## Tl₂NiMnCl₆ (P4/mmm, #123)
r2SCAN+U results
net magnetic moment: 0.0 μB per atom

## BaSb2O6 (P-31m)
r2SCAN results
shear modulus: 44 GPa
Young's modulus: 114 GPa